Calculations on hexagonal ZnTe in #186 with r²SCAN+rVV10 yield a Vzz at the Zn nucleus of 0.015 ×10²¹ V/m², an EFG asymmetry (Zn) of 0.00, a Zn NQCC (absolute value) of 0.043 MHz, a Zn NQR frequency ν_NQR (highest line) of 0.013 MHz, a Vzz at the Te nucleus of 1.50 ×10²¹ V/m² and an EFG asymmetry (Te) of 0.00.
With r²SCAN+rVV10, we obtain for Ni1 Rh1 Sb6 in #12 a Vzz at the Ni nucleus of -1.77 ×10²¹ V/m², an EFG asymmetry (Ni) of 0.47, a Ni NQCC (absolute value) of 6.94 MHz, a Ni NQR frequency ν_NQR (highest line) of 3.60 MHz, a Vzz at the Rh nucleus of -2.40 ×10²¹ V/m² and an EFG asymmetry (Rh) of 0.24.
With DFT (r2SCAN), we obtain for Ba1 F6 Ti1 in #225 a Vzz at the Ba nucleus of 0.00 ×10²¹ V/m², a Vzz at the Ti nucleus of 0.00 ×10²¹ V/m², a Vzz at the F nucleus of 5.55 ×10²¹ V/m² and an EFG asymmetry (F) of 0.00.
With r²SCAN+rVV10, we obtain for CaYCuTe2Se in Cmcm a Vzz at the Cu nucleus of -0.25 ×10²¹ V/m², an EFG asymmetry (Cu) of 0.38, a Cu NQCC (absolute value) of 1.33 MHz, a Cu NQR frequency ν_NQR (highest line) of 0.682 MHz, a Vzz at the Te nucleus of 13.0 ×10²¹ V/m² and an EFG asymmetry (Te) of 0.29.